* MgSrTl2F6 in C2/m: r2SCAN hole mass (along b) 1.2 m_e, hole mass (at 15° from c) 2.0 m_e, hole mass (at 15° from the normal to the bc plane) 3.4 m_e
* CuNb3O8 in P21/c: r2SCAN hole mass (along a) 5.4 m_e, hole mass (along b) 8.2 m_e
* Ag2CeNa2S4 in C2/m: r2SCAN hole mass (along b) 0.57 m_e, hole mass (at 10° from c) 4.9 m_e, hole mass (at 10° from the normal to the bc plane) 16 m_e
* C18H4F10N2O in P1: r²SCAN+rVV10 hole mass (at 6° from the normal to the bc plane) 7.0 m_e
* CeNaS2 in R-3m: r2SCAN hole mass (in the ab plane) 20 m_e
* C22H18 in P-1: r²SCAN+rVV10 hole mass (at 4° from c) 3.6 m_e, hole mass (at 18° from a) 7.8 m_e
* Cr2GeVS6 in R3: r2SCAN hole mass (in the ab plane) 6.4 m_e, hole mass (along c) 4.4 m_e
* Mg2SrRb3Cl9 in P-3m1: r²SCAN+rVV10 hole mass (in the ab plane) 2.1 m_e, hole mass (along c) 2.6 m_e
* C7H6N4O2 in P21/c: r²SCAN+rVV10 hole mass (along b) 2.5 m_e, hole mass (at 30° from [101]) 3.1 m_e, hole mass (at 25° from [10−1]) 6.1 m_e
* MgLiNa2H5 in Cmc21: r2SCAN hole mass (along a) 1.1 m_e, hole mass (along c) 1.3 m_e, hole mass (along b) 5.5 m_e
* Ba2ScMoO6 in I4/mmm: r²SCAN+U hole mass (in the ab plane) 4.0 m_e, hole mass (along c) 38 m_e
* LiPb2GaCl6 in R3: r²SCAN+rVV10 hole mass (in the ab plane) 7.0 m_e, hole mass (along c) 2.3 m_e
* Mg2NaKSb2 in P4mm: r²SCAN+rVV10 hole mass (in the ab plane) 0.40 m_e, hole mass (along c) 11 m_e
* C8H3NOS2 in P21/c: r²SCAN+rVV10 hole mass (along a) 0.93 m_e
* Na2LiGaP2 in Ibam: r2SCAN hole mass (along a) 0.55 m_e, hole mass (along c) 0.66 m_e, hole mass (along b) 2.4 m_e
* RhCo5O8 in R-3m: r²SCAN+U hole mass (in the ab plane) 8.8 m_e, hole mass (along c) 3.1 m_e
* Cu2AgRbI4 in I222: r²SCAN+rVV10 hole mass (along b) 0.95 m_e, hole mass (along c) 1.7 m_e, hole mass (along a) 2.5 m_e
* Ca2Ag3F7 in Cmc21: r2SCAN hole mass (along c) 3.9 m_e, hole mass (along b) 9.2 m_e
* C11H8O4 in P-1: r²SCAN+rVV10 hole mass (at 2° from a) 3.2 m_e, hole mass (at 19° from the normal to the ac plane) 6.1 m_e
* NaTlAl2Cl8 in R-3: r²SCAN+rVV10 hole mass (in the ab plane) 13 m_e, hole mass (along c) 6.8 m_e
* Sr2GaTiS5 in Cmc21: r2SCAN hole mass (along a) 4.7 m_e
* C34H26 in P-1: r²SCAN+rVV10 hole mass (at 16° from [110]) 0.44 m_e, hole mass (at 8° from [1−10]) 3.0 m_e
* Ba2MnSe2F2 in P-4m2: r2SCAN hole mass (in the ab plane) 2.4 m_e
* Al8BeMg3O16 in P63mc: r2SCAN hole mass (in the ab plane) 4.5 m_e